Q: What does r²SCAN+U give for monoclinic CaLaMo₂O₆ (Pm)?
A: The effective mass of electrons in the [101] direction is 1.1 m_0 and the effective mass of electrons in the [101̄] direction is 3.0 m_0.

Task: estimate the r²SCAN+rVV10 result for tetragonal K₂BaNp₂S₇ (I4/mmm).
Answer: in-plane electron effective mass m*ab 5.3 m_0 and electron effective mass along c 39 m_0

Q: What does r2SCAN give for monoclinic BaSn₂F₆ (C2/c)?
A: The me*[010] is 0.92 m_0, the a-axis electron effective mass is 1.1 m_0 and the effective mass of electrons along the ab-plane normal is 2.3 m_0.

Task: estimate the r²SCAN+rVV10 result for orthorhombic Rb₃PaTe₄ (Cmmm).
Answer: electron effective mass along c 2.7 m_0